HSE06@PBE predicts that MgInBr3 (Pnma) has a calculated band gap of 2.60 eV.